Q: What does HSE06 ΔSCF on r2SCAN+rVV10 geometries give for a surface Hf atom (bonded to 6 O, and to F of the adsorbate; 3.1 Å below the adsorbate-free surface's top heavy atom) beside reacted CF2 (turned into CHF2 (with H from the slab, on Hf and O)) on a-HfO2 (6.7 OH/nm²) (coverage = 0.84/nm2) (remark: its lab check passed, but had no case like this; one small patch, and a learned potential made the glass; its calibration, in a metal, may not carry over; other products may be lower; less sure for a transition metal in a compound)?
A: The Hf 4f7/2 binding energy (referenced to the vacuum level of the adsorbate-free surface, calibrated to one measured line) is 21.16 eV.

Task: estimate the r2SCAN ΔSCF on r2SCAN+rVV10 geometries result for a surface Si atom (bonded to 4 O, and to O of the adsorbate; 0.3 Å below the adsorbate-free surface's top heavy atom) beside intact adsorbed AlMe2(OiPr) on siloxane-bridged α-quartz SiO2(0001), bare (coverage = 0.70/nm2) (remark: its lab check passed, but had no case like this).
Answer: Si 2p3/2 binding energy (referenced to the vacuum level of the adsorbate-free surface, calibrated to one measured line) 109.08 eV, ΔBE(Si 2p3/2) vs. the substrate peak 0.10 eV, initial-state contribution to the substrate-referenced silicon 2p3/2 binding-energy shift 0.31 eV and final-state (screening) contribution to the Si 2p3/2 binding energy shift from the substrate line -0.21 eV